Compound, System, Functional, Remark, Result
the reaction Mo(PF3)6(g) + 2 SiH2I2(g) → MoSi2(s) + 6 PF3(g) + 4 HI(g), -, r²SCAN+rVV10//rev-vdW-DF2, "this method missed its lab check, putting depositions too far uphill", "ΔG_rxn (200 °C, each gas at 1 bar) -0.30 eV; ΔG_rxn (300 °C, each gas at 1 bar) -1.35 eV; ΔG_rxn (400 °C, each gas at 1 bar) -2.39 eV"
reaction Ni(Me-amd)2(g) + 5 AlH3(N(CH3)3)(g) → NiAl3(s) + 2 AlH2(Me-amd)(g) + 5 N(CH3)3(g) + 11/2 H2(g), "Me-amd: N,N'-dimethylacetamidinate", optB88-vdW//rev-vdW-DF2, "this method missed its lab check, putting depositions too far uphill", "ΔG_rxn (200 °C, each gas at 1 bar) -7.30 eV; ΔG_rxn (300 °C, each gas at 1 bar) -8.10 eV; ΔG_rxn (400 °C, each gas at 1 bar) -8.91 eV"
reaction 1/2 [RhCl(CO)2]2(g) + 1/10 Si2H6(g) → Rh(s) + 1/5 SiCl2(g) + 2 CO(g) + 3/5 HCl(g), -, RPBE//rev-vdW-DF2, "this method missed its lab check, putting depositions too far uphill", "ΔG_rxn (200 °C, each gas at 1 bar) 0.08 eV; ΔG_rxn (300 °C, each gas at 1 bar) -0.23 eV"